Simulation summary

low-density amorphous InGaZnO₄ (5.24 g/cm³), In atom (bonded to 5 O; to 6 O without the defect; 3.80 Å from the defect) at interstitial H (charge +1; as a hydroxyl; nearest metals Zn at 2.6 Å, Zn at 2.6 Å, In at 2.8 Å, In at 2.9 Å and Ga at 3.2 Å) by HSE06 on r2SCAN geometries (remark: such values missed their lab check, which had only other elements; a learned potential made the glass) → quadrupole coupling C_Q of ¹¹⁵In 379 MHz